ωB97M-V//ωB97X-D3(BJ) gives the gas-phase ion-pair formation e⁻ + SiF(NHMe) → Si(NHMe)⁺ + F⁻ + e⁻ (remark: not checked against measurements) a thermodynamic energy threshold E_thr at 0 K of 9.49 eV. B3LYP-D4/C-PCM predicts that the third intermediate in the aqueous cleavage of the Si-O bond of Si(NH2)(OH)2-OSiH3 (a cluster model of silicon oxynitride) by acid hydrolysis with H3O⁺ (3 further explicit waters, etchant at 1 mol/L, associative path; at this point: adduct) has an interatomic distance r(Si-O) for the bond to the departing group of 1.892 Å. DFT (PBEsol) gives F at the coincidence interface of Cu(111) with N-terminated TiN(111) (one solute atom per 0.66 nm², matched at 4:3 surface cells, rotated by 30°, TiN strained by -2.4% and -2.4%) (remark: the same calculation in r2SCAN missed its lab check; an idealized interface, with no sites tried inside the TiN) a solute-induced change in the work of separation per solute atom in the Rice-Wang model, solute on the TiN side after fracture (negative = embrittling) of -2.50 eV. rev-vdW-DF2 gives gaseous CuC7H12N3 in the saturated vapor over solid Cu2(C7H12N3)2 (C7H12N3 has SMILES C1CN=C2[N-]CCCN2C1) (molecular crystal, space group P21/c, Z = 2 in the primitive cell) (remark: this method missed its lab check on differences between like compounds; melting and decomposition are ignored; this method overstates metal-organics' vapor pressures, on average over tenfold; a very soft mode may overstate the entropy and pressure; this functional's sublimation energies depend on the pseudopotentials) a mole fraction at the temperature giving a vapor pressure of 1 Torr of 6.6e-14. HSE06 ΔSCF on r2SCAN geometries gives an In atom (neighbours O at 2.12, 2.15, 2.21 and 2.28 Å; H at 1.73 Å; nearest metal In at 3.28 Å; 1.73 Å from the defect) at interstitial H (charge -1; as H on metal; nearest metals In at 1.7 Å, Zn at 2.8 Å, In at 3.1 Å, Ga at 3.2 Å and Ga at 3.2 Å) in a-In–Ga–Zn–O with cation ratio In:Ga:Zn = 3:2:1 (remark: not checked against measurements; a learned potential made the glass; usually not the lowest form at this charge; without the cell's charged background, about 0.2 eV higher per unit of positive charge) a XPS chemical shift ΔE_b of the In 3d level relative to its mean in the defect-free film of -0.52 eV. r2SCAN meta-GGA gives a Ga atom (bonded to 4 O; 3.97 Å from the defect) at interstitial H (charge -1; as H on metal; nearest metals Zn at 1.6 Å, In at 2.1 Å, Zn at 2.8 Å, In at 3.0 Å and Ga at 3.3 Å) in amorphous form of InGaZnO4 (remark: not checked against measurements; a learned potential made the glass; usually not the lowest form at this charge; without the cell's charged background, about 0.2 eV higher per unit of positive charge; with the core hole its sign may differ) a ΔE_B(Ga 1s, initial state) with respect to the pristine-film Ga average of -0.08 eV and a Ga 1s binding energy shift in the initial-state approximation, relative to the same atom without the defect of 0.18 eV. HSE06-D3(BJ)//r2SCAN+rVV10 predicts that the reaction GaCl3(g) → GaCl2* + Cl* (dissociative adsorption) at the two atoms of one dimer (bare Ge and bare Ge) on otherwise H-covered Ge(001)-2×1 (2.56 nm² cell) (remark: not checked against measurements) has a reaction energy relative to the separated reactants, product at the best site found of -2.28 eV. PBE0-D3(BJ)//ωB97X-D3(BJ) predicts that the gas-phase dissociative ionization e⁻ + Ga(OSiH3) → Ga + SiH3O⁺ (rearranged) + 2 e⁻ (remark: not checked against measurements) has a thermodynamic energy threshold E_thr at 0 K of 11.15 eV. ωB97M(2)//PBE0-D3(BJ) predicts that the gas-phase reaction ScCl3(C2H4) → ScCl3 + C2H4 (remark: not checked against measurements) has a BDE at 298 K of 81.7 kJ mol⁻¹. r2SCAN-D4//ωB97X-D3(BJ) predicts that Mo(C6H6)(CO)3 → Mo(CO)3 + C6H6 (gas phase) (remark: not checked against measurements) has a bond dissociation energy at 0 K of 2.50 eV. transition-state theory on rev-vdW-DF2//r2SCAN+rVV10 gives the reaction O-H* + Ru(EtCp)2 → O-Ru(EtCp)* + EtCpH (Ru(EtCp)2 = bis(ethylcyclopentadienyl)ruthenium) at a full inhibitor layer of (dimethylamino)trimethylsilane (bound by SiMe3(NMe2) + H* → SiC3H9* + C2H7N; 2.0 per nm²) on β-Si3N4(0001) surface with OH and NH densities of 6.0 and 6.0 nm⁻², respectively (10 Pa gas pressure, 1.50 nm² cell) (remark: not checked against measurements; an unconfirmed saddle; the slab has a lower form; with estimated vibrations) a log10 of the net rate per site in s⁻¹ at 150 °C, for this reaction in the absence of competing ones of -36.4, a log10 of the net rate per site in s⁻¹ at 250 °C, for this reaction in the absence of competing ones of -29.7 and a log10 of the net rate per site in s⁻¹ at 350 °C, for this reaction in the absence of competing ones of -25.1. ωB97X-D3(BJ) predicts that gaseous NOI⁺ (doublet, cation of: iodooxonitrogen) has a r(N-O) of 1.080 Å, a r(N-I) of 2.747 Å and an angle subtended at N by I and O of 116 deg. rev-vdW-DF2//r2SCAN+rVV10 gives the etch step (*O)3Si(OH) + HF(g) + HF(g) → (*O)3SiF + HF(g) + H2O(g) (HF replacing OH, with a second HF as the proton's relay) on hydroxylated α-cristobalite SiO2(101) surface with a single-silanol density of 4.9 OH/nm² (cell area 1.63 nm²) (remark: r2SCAN+rVV10 missed its lab check on barriers) an activation energy E_a, referenced to the adsorbed state of 0.78 eV, a transition state energy with respect to the separated reactants of -0.32 eV, a reverse activation energy from the adsorbed products of 1.30 eV and an overall energy barrier, desorption included (largest energy rise from any state to any later state) of 1.32 eV. PBEsol on HSE06 geometries gives interstitial H (charge -1; 5.3 Å into the amorphous SiO2 from the interface at the Si face (0001) of 4H-SiC; nearest its centre are H at 0.0 Å, Si at 1.5 Å and O at 2.5 Å) in a stack of nitrided SiO2 on the polar faces of 4H-SiC (remark: atoms' shifts narrowly missed their lab check; one small model of the interface; atoms move off their sites) a defect-induced O 1s BE shift in the initial-state approximation (one atom, 2.9 Å from the defect center) of -0.42 eV, a defect-induced Si 2p BE shift in the initial-state approximation (one atom, 3.0 Å from the defect center) of -0.61 eV, a defect-induced O 1s BE shift in the initial-state approximation (one atom, 3.1 Å from the defect center) of -0.48 eV, a defect-induced Si 2p BE shift in the initial-state approximation (one atom, 3.5 Å from the defect center) of -0.49 eV, a defect-induced Si 2p BE shift in the initial-state approximation (one atom, 3.7 Å from the defect center) of -0.49 eV and a defect-induced Si 2p BE shift in the initial-state approximation (one atom, 3.9 Å from the defect center) of -0.59 eV. r2SCAN+rVV10 predicts that an unsupported (101) slab of rutile SnO2 (space group P42/mnm) containing 4 cation layers (no adsorbates) (remark: not checked against measurements) has a surface stress along the 4.75 Å cell edge (tensile positive) of 2.84 N/m, a surface stress σ_s perpendicular to the 4.75 Å cell vector (negative if compressive) of 3.10 N/m and an unsigned shear surface stress along the cell's 4.75 Å side of 0.01 N/m. r2SCAN+rVV10 gives a Pca2_1 Hf0.5Zr0.5O2 (101) slab in vacuum (6 cation layers) (spontaneous polarization along c, Hf/Zr/Hf/Zr plane sequence, 3 H2O/37 Å² adsorbed on each face, 1 H⁺/37 Å² shifted from the + face to the − face) (remark: not checked against measurements) a ratio of mid-film to bulk polar displacement along the bulk polar direction of 107 %, a magnitude of the in-plane cation–anion polar displacement at the film center of 0.216 Å and a polar displacement Δz (cation minus anion) in the central layers of the slab, toward the positive surface of 0.223 Å. LDA + Kubo-Greenwood on PBEsol geometries gives randomly placed Si vacancies in TaSi2 in P6222 (3.2 per 100 lattice sites, or 5% of the Si sites, atoms at rest, averaged over directions) (remark: not checked against measurements) a residual electrical resistivity of 106 uOhm cm and a specific residual resistivity of the defects ρ_0/c of 33 μΩ cm per % of sites. RPBE ΔSCF on r2SCAN+rVV10 geometries gives an N atom (bonded to 2 C and Si, and to Ru of the surface; one of 2 alike) of intact adsorbed SiH2(NMe2)2 on clean RuAl(110) (at a coverage of 1.00/nm²) (remark: its lab check passed, but had no case like this; at best metastable, as a reacted form is lower) a N 1s binding energy (referenced to the Fermi level, calibrated to one measured line) of 398.30 eV. r2SCAN+rVV10 predicts that polar orthorhombic (Pca21) Hf0.5Zr0.5O2 with La on 3.12% of the cation sites, Gd on 3.12% of the cation sites and compensating vacancies on 1.56% of the O sites (stress-free, one quasi-random Hf15Zr15LaGdO63 cell) has a tr(ε^S)/3 (static, relative) of 23.4, a long-axis (a) static dielectric constant, strain-clamped of 20.6, a κ along b (static, fixed strain) of 24.4 and a static dielectric tensor component ε_33 at fixed strain, with 3 along the polar axis c of 25.2. ωB97X-D3(BJ) gives an intermediate complex in the ligand exchange Pt(CH2CHCH2)2 + AlCl3 → Pt(CH2CHCH2)Cl + Al(CH2CHCH2)Cl2 in the gas phase (2S+1 = 1, both reactant-side and product-side bonds present) an Al–C distance (bond formed in the reaction) of 1.98 Å and a Mayer bond order of the new Al–C bond made by the reaction of 0.96. RPBE//r2SCAN+rVV10 predicts that the reaction Hf* + 4 F* + 2 SiCl4(g) → HfF2Cl2(g) + 2 SiFCl3(g) at the added Hf atom (originally bonded to 6 F) on HfF4 (100) with one HfF4 unit added (cell area 1.52 nm²) (remark: r2SCAN+rVV10 missed its lab check on which materials etch) has an energy of the overall reaction per atom removed of -0.62 eV. r2SCAN meta-GGA gives an O atom (bonded to 4 In; 2.96 Å from the defect) at interstitial H (charge -1; as H on metal; nearest metals Ga at 1.8 Å, In at 1.8 Å, Zn at 2.9 Å, In at 3.0 Å and In at 3.3 Å) in a-In–Ga–Zn–O with cation ratio In:Ga:Zn = 3:1:2 (remark: such values missed their lab check; a learned potential made the glass; usually not the lowest form at this charge) an oxygen-17 quadrupolar coupling C_Q of 1.29 MHz and an electric-field-gradient (EFG) asymmetry η of 0.77. HSE06 ΔSCF on r2SCAN+rVV10 geometries predicts that a surface N atom (bonded to H and 3 Al; level with the adsorbate-free surface's top heavy atom) beside reacted HCOOH (split into CHO2 (on Al) and H (on N)) on bare AlN(10-10) (coverage 1.08 per nm²) (remark: its lab check passed, but had no case like this; other products may be lower) has an E_B(N 1s) (adsorbate-free surface E_vac = 0, calibrated to one experimental line) of 402.92 eV and a N 1s chemical shift referenced to the substrate's own N 1s line of 1.80 eV. HSE06 hybrid DFT gives interstitial O in amorphous In-Ga-Zn oxide (In:Ga:Zn = 4:1:1) (at a site where it rests at charge 0 as a peroxide ion, with O bonded to In at 2.10 Å, In at 2.37 Å, and O bonded to In at 2.23 Å, In at 2.28 Å) (remark: a learned potential made the glass; not checked against measurements, and a related check on crystals missed; a single hole may be bound too weakly; one site in one model; a lower form of another sort isn't counted) an effective two-electron correlation energy (U_eff) of -1.11 eV. r2SCAN-D4//ωB97X-D3(BJ) gives the gas-phase dissociation HfEtCl3 → HfCl3 + C2H5 (remark: not checked against measurements) a bond dissociation energy at 0 K of 2.97 eV. ωB97M-V without VV10//ωB97X-D3(BJ) gives gaseous Ta(NtBu)(OH) (name: (tert-butylimido)(hydroxo)tantalum) (remark: not checked against measurements; spin-contaminated) a mean static electronic polarizability volume α′ of 19.6 Å³. HSE06 hybrid DFT gives V_O near the a-Al2O3/a-InGaZnO4 interface (3.1 Å from interface 2 in a-Al2O3, coordinated by 3 Al) (remark: one site in one model) a total spin magnetisation in charge state 0 of 0.00 μ_B and a minimum Al–Al distance across the vacancy (q = 0) of 2.63 Å. ωB97M-V//ωB97X-D3(BJ) predicts that gaseous AlH2(OSiMe3) (name: dihydrido(trimethylsiloxo)aluminium) has a contribution of carbon 2p atomic orbitals to the molecular orbital that loses an electron on vertical ionization of 43 %, a contribution of oxygen 2p atomic orbitals to the molecular orbital that loses an electron on vertical ionization of 27 %, a contribution of hydrogen 1s atomic orbitals to the molecular orbital that loses an electron on vertical ionization of 18 %, a contribution of silicon 3p atomic orbitals to the molecular orbital that loses an electron on vertical ionization of 5 % and a root-mean-square orbital radius r_rms of the electron removed by vertical ionization of 2.2 Å. r2SCAN+rVV10 predicts that the reaction O-H* + Hf(NEtMe)4 → O-Hf(NEtMe)3* + HNEtMe (first ligand exchange) on hydroxylated hexagonal La2O3(0001) with a surface OH concentration of 10.0 × 10¹⁴ cm⁻² (surface supercell of 1.20 nm²) (remark: this method missed its lab check on barriers) has an overall activation energy, largest rise from any state to a later one, with desorption included of 0.43 eV. r2SCAN meta-GGA predicts that a free-standing (110) slab, 1.82 nm thick, of NiAl in Pm-3m (slab of 9 atomic layers, ordered F adlayer (8.6 atoms/nm²) on the top surface) (remark: not checked against measurements) has an energy of adsorption per fluorine atom from 1/2 F2, negative when bound, neglecting zero-point vibrations of -3.86 eV. r2SCAN on r2SCAN+rVV10 geometries gives the reaction Si-O + H2 → Si-H + H-O of one molecule with one Si-O bond in BPSG dielectric containing three boron and two phosphorus atoms per 14 silicon atoms (represented by Si28B6P4O75) (scission of a representative 1.62 Å bond, with 4 O around the attacked silicon and 2 Si subtending 143° at the leaving oxygen) (remark: barely checked against measurements; the glass is a bond-switching model; probably about 0.2 eV too low, to judge by coupled cluster on molecules; a higher saddle may lie on the way) a TS energy (relative to the isolated molecule and bare glass) of 2.80 eV and an E_act with respect to the molecule's most favorable state next to the bond of 2.70 eV. rev-vdW-DF2 gives an atomic F adlayer on Si-terminated TiSi(210) (b < c < a) (A = 0.97 nm²) (remark: the surface itself rearranges; at best metastable in rev-vdW-DF2; may be far too high, as forms that rebuild the surface were set aside) a work function at a coverage of 18.5 per nm² of 5.77 eV and a mean Bader charge per adsorbate at 18.5 per nm² of -0.80 e.